With r2SCAN ΔSCF on r2SCAN+rVV10 geometries, we obtain for a surface Ta atom (bonded to 5 N, and to F and Mo of the adsorbate; 0.2 Å below the adsorbate-free surface's top heavy atom) beside reacted MoF6 (split into F5Mo (on N and Ta) and F (on Ta)) on clean (100) facet of the cubic polymorph of TaN (distorted structure) (coverage 0.65 per nm²) (remark: its lab check passed, but had no case like this; the thin slab distorts; the surface is metastable, as it has a lower form; the slab is probably too thin, so it may be 0.4 eV off; other products may be lower) a Ta 4f7/2 CLS relative to the substrate component of 0.40 eV, a Ta 4f7/2 XPS shift due to initial-state effects, measured from the substrate's own peak of 0.05 eV and a final-state (screening) contribution to the Ta 4f7/2 binding energy shift from the substrate line of 0.35 eV.